Simulation summary

Calculations on a germanium-on-tin substitution (site 2 of 2) in Sr9Sn3O2 in P-3m1 (1 out of 6) with r2SCAN+SOC yield a substitution energy of 0.72 eV.
Calculations on a silicon-on-phosphorus substitution in NaAlPO4F in C2/c (1 out of 4) with MS1 (remark: doubtful: it includes the strain energy of another functional's geometry) yield a substitution energy of 1.42 eV.
With r2SCAN, we obtain for a germanium-on-silicon substitution (site 2 of 2) in PdSi3P4 in I-42m (1 out of 12) a substitution energy of 0.35 eV.
Calculations on an iron-on-cobalt substitution in CoNi3Al4 in P4/mmm (1 out of 8) with r2SCAN yield a substitution energy of 0.72 eV.
Calculations on Cd substituting for Al (site 2 of 2) in Ga2Al3N5 in Imm2 (1 in 15) with PET-OMat-S (machine-learned potential) yield a substitution energy of 5.16 eV.
With LDA, we obtain for Te substituting for S (site 1 of 2) in SnS in P4/m (1 in 16) a substitution energy of 0.68 eV.
Calculations on a nitrogen-on-oxygen substitution in Na2TlPO4 in I-42m (1 out of 16) with r2SCAN+D4 (remark: doubtful: it includes the strain energy of another functional's geometry) yield a substitution energy of 4.97 eV.
With PBEsol, we obtain for a potassium-on-tungsten substitution (5-fold site) in alpha-La2W2O9 (1 out of 4) a substitution energy of 12.79 eV.
With r2SCAN, we obtain for a ruthenium-on-platinum substitution in Pt2Al3 in P-3m1 (1 out of 18) a substitution energy of 1.36 eV.
With PBEsol, we obtain for a hydrogen-on-oxygen substitution (4-fold site) in alpha-Zn3V2O8 (1 out of 16) a substitution energy of 4.64 eV.
Calculations on an yttrium-on-silver substitution in chalcopyrite AgGaS2 in I-42d (1 out of 16) with r2SCAN+D3(BJ) (remark: doubtful) yield a substitution energy of -0.52 eV.
Calculations on a tungsten-on-indium substitution in orthorhombic InS (1 out of 16) with r2SCAN (remark: doubtful: it relaxed to a cell whose proportions differ from the given one's by over 8%) yield a substitution energy of 2.73 eV.
With PET-OMat-S (machine-learned potential), we obtain for Au substituting for Mg in MgHg2Zn2Te5 in I-4m2 (1 in 5) a substitution energy of 1.89 eV.
With r2SCAN+SOC, we obtain for a lanthanum-on-yttrium substitution in YScCu2O2Se2 in P4mm (1 out of 4) a substitution energy of 0.18 eV.
With r2SCAN+D3(BJ)-ATM, we obtain for Al substituting for Ga (site 3 of 4) in Ga4SeS3 in P-6m2 (1 in 32) a substitution energy of -0.55 eV.
With MACE-MPA-0 (machine-learned potential), we obtain for a tellurium-on-phosphorus substitution (4-fold site) in Sr2Pd4P3 in I-4m2 (1 out of 15) a substitution energy of 0.44 eV.